Simulation summary

formula; system; theory; remark; result
Ga-Zn-O in the amorphous phase (Ga:Zn at. ratio 1:2); "O atom (bonded to 4 Zn; 2.93 Å from the defect) at interstitial H (charge -1; as H on metal; nearest metals Zn at 1.7 Å, Zn at 1.8 Å, Zn at 2.7 Å, Zn at 3.0 Å and Zn at 3.3 Å)"; DFT-r2SCAN; "not checked against measurements; a learned potential made the glass; usually not the lowest form at this charge; includes a lasting rearrangement of the glass; without the cell's charged background, about 0.2 eV higher per unit of positive charge; with the core hole its sign may differ"; "initial-state O 1s binding-energy shift (relative to its element's mean in the defect-free film) -0.46 eV; initial-state O 1s binding-energy shift (relative to the same atom without the defect) 0.14 eV"
In-Zn-O in the amorphous phase (In:Zn at. ratio 5:1); "O atom (bonded to 3 In and 1 Zn; 3.09 Å from the defect) at an O vacancy (charge 0; the missing O was bonded to 4 In; nearest metals In at 1.9 Å, In at 2.3 Å, In at 2.5 Å, In at 2.7 Å and Zn at 3.1 Å)"; DFT-r2SCAN; "not checked against measurements; a learned potential made the glass; it may ionize in a larger cell; with the core hole its sign may differ"; "initial-state O 1s binding-energy shift (relative to its element's mean in the defect-free film) 0.18 eV; initial-state O 1s binding-energy shift (relative to the same atom without the defect) 0.14 eV"
In-Zn-O in the amorphous phase (In:Zn at. ratio 1:5); "O atom (bonded to 4 Zn; 3.08 Å from the defect) at interstitial H (charge +1; as a hydroxyl; nearest metals Zn at 2.2 Å, Zn at 2.3 Å, Zn at 2.5 Å, Zn at 2.8 Å and Zn at 2.9 Å)"; DFT-r2SCAN; "not checked against measurements; a learned potential made the glass; without the cell's charged background, about 0.2 eV higher per unit of positive charge; with the core hole its sign may differ"; "initial-state O 1s binding-energy shift (relative to its element's mean in the defect-free film) -0.03 eV; initial-state O 1s binding-energy shift (relative to the same atom without the defect) 0.14 eV"
In-Ga-O in the amorphous phase (In:Ga at. ratio 1:1); "O atom (bonded to 3 In and 1 Ga; 3.94 Å from the defect) at interstitial H (charge +1; as a hydroxyl; nearest metals Ga at 2.3 Å, Ga at 2.5 Å, In at 2.7 Å, In at 2.8 Å and Ga at 3.3 Å)"; DFT-r2SCAN; "not checked against measurements; a learned potential made the glass; includes a lasting rearrangement of the glass; without the cell's charged background, about 0.2 eV higher per unit of positive charge; with the core hole its sign may differ"; "initial-state O 1s binding-energy shift (relative to its element's mean in the defect-free film) 0.55 eV; initial-state O 1s binding-energy shift (relative to the same atom without the defect) 0.12 eV"
amorphous In-Ga-Zn oxide (In:Ga:Zn = 5:1:3); "O atom (bonded to 3 In and 1 Zn; 3.68 Å from the defect) at an O vacancy holding one H (charge -1; as H on metal; the missing O was bonded to 3 In and 1 Zn; nearest metals In at 2.0 Å, In at 2.0 Å, Zn at 2.3 Å, In at 2.5 Å and In at 3.7 Å)"; DFT-r2SCAN; "not checked against measurements; a learned potential made the glass; it may ionize in a larger cell; metals trap two of the electrons, and in HSE06 such forms are almost never as stable as charge +1; without the cell's charged background, about 0.2 eV higher per unit of positive charge; with the core hole its sign may differ"; "initial-state O 1s binding-energy shift (relative to its element's mean in the defect-free film) -0.04 eV; initial-state O 1s binding-energy shift (relative to the same atom without the defect) -0.23 eV"
Ga-Zn-O in the amorphous phase (Ga:Zn at. ratio 5:1); "O atom (of a hydroxyl; neighbours Ga at 1.90 Å (which has 4 O), Ga at 2.04 Å (5 O); H at 0.982 Å; 0.98 Å from the defect) at interstitial H (charge +1; as a hydroxyl; nearest metals Ga at 2.3 Å, Ga at 2.4 Å, Ga at 2.6 Å, Zn at 2.6 Å and Ga at 3.1 Å)"; DFT-r2SCAN; "not checked against measurements; a learned potential made the glass; without the cell's charged background, about 0.2 eV higher per unit of positive charge; with the core hole its sign may differ"; "initial-state O 1s binding-energy shift (relative to its element's mean in the defect-free film) 1.06 eV; initial-state O 1s binding-energy shift (relative to the same atom without the defect) 0.94 eV"
amorphous Ga-Zn oxide (Ga:Zn = 1:5); "O atom (bonded to 1 Ga and 2 Zn; 3.47 Å from the defect) at an O vacancy (charge +2; the missing O was bonded to 4 Zn; nearest metals Zn at 2.1 Å, Zn at 2.6 Å, Zn at 2.7 Å, Zn at 2.8 Å and Zn at 3.4 Å)"; DFT-r2SCAN; "not checked against measurements; a learned potential made the glass; without the cell's charged background, about 0.2 eV higher per unit of positive charge; with the core hole its sign may differ"; "initial-state O 1s binding-energy shift (relative to its element's mean in the defect-free film) -0.18 eV; initial-state O 1s binding-energy shift (relative to the same atom without the defect) 0.04 eV"
amorphous In-Zn oxide (In:Zn = 1:3); "O atom (bonded to 2 In and 2 Zn; 3.28 Å from the defect) at an O vacancy holding two H (charge 0; as two H on metals; the missing O was bonded to 4 Zn; nearest metals Zn at 1.7 Å, Zn at 2.0 Å, Zn at 2.5 Å, Zn at 3.1 Å and Zn at 3.4 Å)"; DFT-r2SCAN; "not checked against measurements; a learned potential made the glass; includes a lasting rearrangement of the glass; with the core hole its sign may differ"; "initial-state O 1s binding-energy shift (relative to its element's mean in the defect-free film) -0.14 eV; initial-state O 1s binding-energy shift (relative to the same atom without the defect) -0.16 eV"
amorphous In-Ga-Zn oxide (In:Ga:Zn = 1:4:1); "O atom (bonded to 3 Ga; 2.70 Å from the defect) at interstitial H (charge -1; as a hydroxyl; nearest metals Ga at 2.5 Å, Ga at 2.5 Å, Ga at 2.7 Å, Ga at 2.9 Å and Zn at 2.9 Å)"; DFT-r2SCAN; "not checked against measurements; a learned potential made the glass; metals trap two of the electrons, and in HSE06 such forms are almost never as stable as charge +1; includes a lasting rearrangement of the glass; without the cell's charged background, about 0.2 eV higher per unit of positive charge; with the core hole its sign may differ"; "initial-state O 1s binding-energy shift (relative to its element's mean in the defect-free film) -0.62 eV; initial-state O 1s binding-energy shift (relative to the same atom without the defect) -0.26 eV"
Ga-Zn-O in the amorphous phase (Ga:Zn at. ratio 2:1); "O atom (bonded to 3 Ga; 3.85 Å from the defect) at an O vacancy (charge 0; the missing O was bonded to 2 Ga and 1 Zn; nearest metals Ga at 1.5 Å, Ga at 1.7 Å, Zn at 2.6 Å, Zn at 3.2 Å and Ga at 3.6 Å)"; DFT-r2SCAN; "not checked against measurements; a learned potential made the glass; with the core hole its sign may differ"; "initial-state O 1s binding-energy shift (relative to its element's mean in the defect-free film) -0.05 eV; initial-state O 1s binding-energy shift (relative to the same atom without the defect) -0.02 eV"
In-Ga-Zn oxide (amorphous, 2:1:2 metal atomic ratio); "O atom (bonded to 2 In and 1 Zn; 3.92 Å from the defect) at an O vacancy with one H 2.2 Å away (charge -1; as H on metal; the missing O was bonded to 1 In and 3 Zn; the metals nearest to the vacant site are Zn at 1.5 Å, In at 1.9 Å, Zn at 2.4 Å, Zn at 2.5 Å and Zn at 3.7 Å)"; DFT-r2SCAN; "not checked against measurements; a learned potential made the glass; metals trap two of the electrons, and in HSE06 such forms are almost never as stable as charge +1; without the cell's charged background, about 0.2 eV higher per unit of positive charge; with the core hole its sign may differ"; "initial-state O 1s binding-energy shift (relative to its element's mean in the defect-free film) 0.05 eV; initial-state O 1s binding-energy shift (relative to the same atom without the defect) 0.07 eV"
Ga-Zn-O in the amorphous phase (Ga:Zn at. ratio 1:1); "O atom (bonded to 1 Ga and 2 Zn; 3.49 Å from the defect) at an O vacancy (charge 0; the missing O was bonded to 4 Zn; nearest metals Zn at 1.8 Å, Zn at 1.8 Å, Zn at 1.9 Å, Zn at 3.0 Å and Ga at 3.3 Å)"; DFT-r2SCAN; "not checked against measurements; a learned potential made the glass; with the core hole its sign may differ"; "initial-state O 1s binding-energy shift (relative to its element's mean in the defect-free film) -0.39 eV; initial-state O 1s binding-energy shift (relative to the same atom without the defect) -0.14 eV"
amorphous-phase In2O3; "O atom (bonded to 3 In; 3.09 Å from the defect) at an O vacancy with one H 2.8 Å away (charge -1; as H on metal; the missing O was bonded to 4 In; the metals nearest to the vacant site are In at 1.8 Å, In at 2.1 Å, In at 2.1 Å, In at 2.6 Å and In at 3.7 Å)"; DFT-r2SCAN; "not checked against measurements; a learned potential made the glass; it may ionize in a larger cell; metals trap two of the electrons, and in HSE06 such forms are almost never as stable as charge +1; without the cell's charged background, about 0.2 eV higher per unit of positive charge; with the core hole its sign may differ"; "initial-state O 1s binding-energy shift (relative to its element's mean in the defect-free film) -0.23 eV; initial-state O 1s binding-energy shift (relative to the same atom without the defect) 0.01 eV"
amorphous In-Zn oxide (In:Zn = 1:1); "O atom (bonded to 2 In and 3 Zn; 3.11 Å from the defect) at an O vacancy with one H 4.2 Å away (charge +1; as H on metal; the missing O was bonded to 3 In and 1 Zn; the metals nearest to the vacant site are In at 2.0 Å, In at 2.3 Å, In at 2.5 Å, Zn at 2.6 Å and Zn at 2.6 Å)"; DFT-r2SCAN; "not checked against measurements; a learned potential made the glass; without the cell's charged background, about 0.2 eV higher per unit of positive charge; with the core hole its sign may differ"; "initial-state O 1s binding-energy shift (relative to its element's mean in the defect-free film) -0.06 eV; initial-state O 1s binding-energy shift (relative to the same atom without the defect) -0.10 eV"
amorphous In-Ga-Zn oxide (In:Ga:Zn = 1:2:1); "O atom (bonded to 1 In, 2 Ga and 1 Zn; 2.96 Å from the defect) at an O vacancy with one H 3.3 Å away (charge -1; as H on metal; the missing O was bonded to 2 Ga and 1 Zn; the metals nearest to the vacant site are In at 1.5 Å, Ga at 1.8 Å, Zn at 2.1 Å, In at 3.2 Å and Ga at 3.3 Å)"; DFT-r2SCAN; "not checked against measurements; a learned potential made the glass; metals trap two of the electrons, and in HSE06 such forms are almost never as stable as charge +1; without the cell's charged background, about 0.2 eV higher per unit of positive charge; with the core hole its sign may differ"; "initial-state O 1s binding-energy shift (relative to its element's mean in the defect-free film) 0.19 eV; initial-state O 1s binding-energy shift (relative to the same atom without the defect) -0.03 eV"
In-Ga-Zn oxide (amorphous, 1:3:6 metal atomic ratio); "O atom (bonded to 1 Ga and 2 Zn; 1.56 Å from the defect) at interstitial H (charge -1; as a hydroxyl; nearest metals Zn at 2.3 Å, Zn at 2.4 Å, Ga at 2.6 Å, Zn at 2.6 Å and In at 3.0 Å)"; DFT-r2SCAN; "not checked against measurements; a learned potential made the glass; metals trap two of the electrons, and in HSE06 such forms are almost never as stable as charge +1; includes a lasting rearrangement of the glass; without the cell's charged background, about 0.2 eV higher per unit of positive charge; with the core hole its sign may differ"; "initial-state O 1s binding-energy shift (relative to its element's mean in the defect-free film) -0.56 eV; initial-state O 1s binding-energy shift (relative to the same atom without the defect) -0.60 eV"
amorphous In-Zn oxide (In:Zn = 1:2); "O atom (bonded to 1 In and 3 Zn; 3.68 Å from the defect) at interstitial H (charge -1; as a hydroxyl; nearest metals Zn at 2.2 Å, Zn at 2.4 Å, Zn at 2.5 Å, In at 2.7 Å and In at 2.7 Å)"; DFT-r2SCAN; "not checked against measurements; a learned potential made the glass; metals trap two of the electrons, and in HSE06 such forms are almost never as stable as charge +1; includes a lasting rearrangement of the glass; without the cell's charged background, about 0.2 eV higher per unit of positive charge; with the core hole its sign may differ"; "initial-state O 1s binding-energy shift (relative to its element's mean in the defect-free film) 0.16 eV; initial-state O 1s binding-energy shift (relative to the same atom without the defect) 0.09 eV"
In-Ga-Zn oxide (amorphous, 1:1:4 metal atomic ratio); "O atom (bonded to 1 In and 3 Zn; 3.78 Å from the defect) at an O vacancy (charge +2; the missing O was bonded to 1 In, 1 Ga and 2 Zn; nearest metals Zn at 2.1 Å, Zn at 2.3 Å, Ga at 2.3 Å, In at 2.6 Å and Ga at 2.9 Å)"; DFT-r2SCAN; "not checked against measurements; a learned potential made the glass; without the cell's charged background, about 0.2 eV higher per unit of positive charge; with the core hole its sign may differ"; "initial-state O 1s binding-energy shift (relative to its element's mean in the defect-free film) 0.06 eV; initial-state O 1s binding-energy shift (relative to the same atom without the defect) 0.07 eV"
In-Ga-O in the amorphous phase (In:Ga at. ratio 3:1); "O atom (bonded to 3 In; to 4 In without the defect; 3.25 Å from the defect) at interstitial H (charge +1; as a hydroxyl; nearest metals In at 2.7 Å, In at 2.7 Å, In at 2.8 Å, Ga at 3.1 Å and In at 3.5 Å)"; DFT-r2SCAN; "not checked against measurements; a learned potential made the glass; without the cell's charged background, about 0.2 eV higher per unit of positive charge; with the core hole its sign may differ"; "initial-state O 1s binding-energy shift (relative to its element's mean in the defect-free film) -0.10 eV; initial-state O 1s binding-energy shift (relative to the same atom without the defect) 0.24 eV"
amorphous In-Ga-Zn oxide (In:Ga:Zn = 2:3:1); "O atom (bonded to 2 Ga and 1 Zn; 2.88 Å from the defect) at an O vacancy holding two H (charge 0; as two H on metals; the missing O was bonded to 1 In and 2 Ga; nearest metals In at 1.9 Å, Ga at 2.0 Å, Ga at 2.5 Å, Ga at 3.2 Å and Ga at 3.6 Å)"; DFT-r2SCAN; "not checked against measurements; a learned potential made the glass; includes a lasting rearrangement of the glass; with the core hole its sign may differ"; "initial-state O 1s binding-energy shift (relative to its element's mean in the defect-free film) 0.46 eV; initial-state O 1s binding-energy shift (relative to the same atom without the defect) 0.16 eV"
amorphous-phase Ga2O3; "O atom (bonded to 3 Ga; 3.36 Å from the defect) at interstitial H (charge +1; as a hydroxyl; nearest metals Ga at 2.5 Å, Ga at 2.5 Å, Ga at 2.8 Å, Ga at 2.9 Å and Ga at 3.2 Å)"; DFT-r2SCAN; "not checked against measurements; a learned potential made the glass; includes a lasting rearrangement of the glass; without the cell's charged background, about 0.2 eV higher per unit of positive charge; with the core hole its sign may differ"; "initial-state O 1s binding-energy shift (relative to its element's mean in the defect-free film) 0.61 eV; initial-state O 1s binding-energy shift (relative to the same atom without the defect) 0.10 eV"
amorphous In-Ga oxide (In:Ga = 2:1); O atom (neighbours Ga at 1.88 Å (which has 4 O), In at 2.27 Å (5 O), In at 2.28 Å (6 O), In at 2.30 Å (6 O)), defect-free, quenched sample 5; DFT-r2SCAN; "not checked against measurements; a learned potential made the glass"; initial-state O 1s binding-energy shift (relative to its element's mean in the defect-free film) 0.56 eV
In-Zn-O in the amorphous phase (In:Zn at. ratio 2:1); "O atom (bonded to 3 In and 1 Zn; 3.72 Å from the defect) at interstitial H (charge +1; as a hydroxyl; nearest metals Zn at 2.4 Å, In at 2.5 Å, Zn at 2.5 Å, In at 2.9 Å and Zn at 3.1 Å)"; DFT-r2SCAN; "not checked against measurements; a learned potential made the glass; without the cell's charged background, about 0.2 eV higher per unit of positive charge; with the core hole its sign may differ"; "initial-state O 1s binding-energy shift (relative to its element's mean in the defect-free film) 0.12 eV; initial-state O 1s binding-energy shift (relative to the same atom without the defect) 0.04 eV"
In-Ga-O in the amorphous phase (In:Ga at. ratio 1:5); "O atom (bonded to 3 Ga; 2.37 Å from the defect) at an O vacancy (charge +2; the missing O was bonded to 3 Ga; nearest metals Ga at 1.8 Å, Ga at 2.0 Å, Ga at 2.3 Å, Ga at 2.5 Å and Ga at 3.2 Å)"; DFT-r2SCAN; "not checked against measurements; a learned potential made the glass; includes a lasting rearrangement of the glass; without the cell's charged background, about 0.2 eV higher per unit of positive charge; with the core hole its sign may differ"; "initial-state O 1s binding-energy shift (relative to its element's mean in the defect-free film) 0.44 eV; initial-state O 1s binding-energy shift (relative to the same atom without the defect) 0.27 eV"